DFT results

Formula	Symmetry	Case	Functional	Result
Y4Ag	I4/mmm, #139	neutral silver self-interstitial, supercell of 25 atoms	GGA-PBEsol	near-Fermi-level density of states (DOS, window half-width ≈ 0.4 eV) 1.294 states/eV per atom
NaTi5Se8	C2/m, #12	neutral selenium-site vacancy (site 3 of 4), supercell of 28 atoms	r2SCAN+SOC	near-Fermi-level density of states (DOS, window half-width ≈ 0.4 eV) 0.734 states/eV per atom
IrAl5	I4/mcm, #140	neutral iridium-site vacancy, supercell of 48 atoms	r²SCAN	near-Fermi-level density of states (DOS, window half-width ≈ 0.4 eV) 0.294 states/eV per atom
PtAg3	Pm-3m, #221	molybdenum substitutional on platinum, 25% Mo substitution	r²SCAN	near-Fermi-level density of states (DOS, window half-width ≈ 0.4 eV) 0.353 states/eV per atom; spin polarisation of the electronic states near the Fermi level -3.14 %; total spin moment ms of the cell 4.222 Bohr magnetons; maximum local spin moment 3.245 Bohr magnetons
YPtAg	P21/m	-	HSE12+SOC	near-Fermi-level density of states (DOS, window half-width ≈ 0.4 eV) 0.358 states/eV per atom
Ni15AgB8	Imm2, #44	-	HSE12s	near-Fermi-level density of states (DOS, window half-width ≈ 0.4 eV) 0.358 states/eV per atom
Pt3NiAl5	P3m1	neutral Al-on-Ni antisite, 36-atom cell	HSE	near-Fermi-level density of states (DOS, window half-width ≈ 0.4 eV) 0.355 states/eV per atom
VPt2Ni	F222	-	r²SCAN	near-Fermi-level density of states (DOS, window half-width ≈ 0.4 eV) 0.946 states/eV per atom
W5MoIr5Cu	Pm, #6	rhenium substitutional on tungsten (site 5 of 5), 1/10 substitution	r2SCAN+SOC	near-Fermi-level density of states (DOS, window half-width ≈ 0.4 eV) 0.554 states/eV per atom
WC-type ruthenium monoboride	-	zinc substitutional on ruthenium, 12.5% Zn substitution	r²SCAN	near-Fermi-level density of states (DOS, window half-width ≈ 0.4 eV) 0.232 states/eV per atom
Ir2CuZn5	I4/mmm, #139	neutral zinc-site vacancy (next to 4 Ir and 8 Zn), supercell of 32 atoms	r2SCAN+SOC	near-Fermi-level density of states (DOS, window half-width ≈ 0.4 eV) 0.320 states/eV per atom
HfSe3	P21/m	Mg substituting for Hf, 25% Mg	rVV10	near-Fermi-level density of states (DOS, window half-width ≈ 0.4 eV) 0.175 states/eV per atom